Computed values

At the r2SCAN with HSE06's shift level, amorphous 36.7Ta2O5·30Al2O3·33.3HfO2 (remark: a learned potential made the glass) shows a calculated E_Tauc of 4.842 eV and a refractive index (633 nm) of 1.959. At the r2SCAN+rVV10 level, amorphous Zn57Ga25Sn18 oxide (remark: a learned potential made the glass) shows a ρ of 5.682 g/cc, a tensile modulus of 100.176 GPa, a mean number of nearest neighbours around a cation of 4.605, a mean nearest-neighbour bond distance of 1.985 Å and a formation energy per atom (E_form) of -1.715 eV/atom. According to r2SCAN+rVV10, amorphous 78HfO2·22Al2O3 (remark: a learned potential made the glass; this method failed its lab check; its conductivities tend to be low) has a harmonic Allen-Feldman heat conductivity at 300 K of 0.865 W/mK and a thermal diffusivity (300 K) of 0.342 mm²/s. According to r2SCAN+rVV10, amorphous Sb49Te51 (remark: a learned potential made the glass) has a ρ of 5.917 g/cc, a tensile modulus of 22.566 GPa, a mean coordination of 2.687, a mean nearest-neighbour bond distance of 2.903 Å and a formation energy per atom (E_form) of 0.022 eV/atom. According to r2SCAN+rVV10, amorphous Ge16S50Te34 (remark: a learned potential made the glass; this method failed its lab check; its conductivities tend to be low) has a κ_AF(100 K) of 0.133 W/mK, a κ_AF(150 K) of 0.143 W/mK, a κ_AF(200 K) of 0.148 W/mK, a κ_AF(250 K) of 0.150 W/mK, a κ_AF(400 K) of 0.154 W/mK and a κ_AF(500 K) of 0.155 W/mK. According to r2SCAN+rVV10, amorphous (ZrO2)0.6(TiO2)0.4 (remark: a learned potential made the glass) has an average Z*(O) of -2.59 e, an average Z*(Ti) of 4.96 e and an average Z*(Zr) of 5.32 e. According to r2SCAN+rVV10, amorphous 66.3SnO2·30.1MgO·3.6Ga2O3 (remark: a learned potential made the glass) has an ε_∞ of 3.92 and a static dielectric constant of 13.7. At the r2SCAN+rVV10 level, amorphous In10Ge21Sb29Se40 (remark: a learned potential made the glass) shows a ρ of 5.443 g/cc, a tensile modulus of 31.082 GPa, a mean coordination of 3.163, a mean nearest-neighbour bond distance of 2.666 Å and a formation energy per atom (E_form) of -0.149 eV/atom. According to a learned potential, amorphous 87.6SiO2·12.4Ta2O5 has a ρ of 3.267 g/cc, a number of atoms per unit volume of 64.121 atoms/nm³ and a mean cation co-ordination number of 4.243. At the r2SCAN+rVV10 level, amorphous 73.7GeO2·17Nb2O5·9.4TiO2 (remark: a learned potential made the glass; the cells have voids) shows a ρ of 3.80 g/cc. According to DFT-HSE06, P on Hf's site in amorphous HfO2 (remark: this method missed its lab check; a learned potential made the glass) has a standard deviation over sites of the vertical charge transition level above the VBM, charge 0 to +1 of 0.36 eV, a standard deviation over sites of the vertical charge transition level above the VBM, charge 0 to -1 of 0.30 eV and a standard deviation over sites of the vertical charge transition level above the VBM, charge -1 to 0 of 0.29 eV. At the r2SCAN with HSE06's shift level, amorphous Si0.39Al0.28Y0.25B0.08O0.694N0.667 (remark: a learned potential made the glass) shows a calculated E_Tauc of 4.594 eV and a refractive index (633 nm) of 1.924. According to DFT-HSE06, a silicon-on-nitrogen antisite (Si_N) in amorphous Si42.86N57.14 (at.%) (mean over sites) (remark: this method missed its lab check in oxides; a learned potential made the glass; only 2 of 6 sites gave a value) has an E_t − E_V, vertical transition +1 → +2 of 0.12 eV, a vertical transition level (+1 → +2), depth below the conduction band minimum of 4.19 eV, an E_t − E_V, vertical transition +1 → 0 of 3.69 eV and a vertical transition level (+1 → 0), depth below the conduction band minimum of 0.45 eV. At the r2SCAN+rVV10 level, amorphous Sb42As11Se47 (remark: a learned potential made the glass) shows an average Z*(As) of -0.54 e, an average Z*(Sb) of 2.68 e and an average Z*(Se) of -2.28 e. At the r2SCAN+rVV10 level, amorphous Sb28Se52S20 (remark: a learned potential made the glass; this method failed its lab check; its conductivities tend to be low) shows a harmonic Allen-Feldman heat conductivity at 300 K of 0.167 W/mK and a thermal diffusivity (300 K) of 0.123 mm²/s. At the DFT-r2SCAN level, amorphous Fe87Zr13 (remark: a learned potential made the glass; this method failed its lab check) shows a κ_lat at T = 300 K of 0.83 W/mK.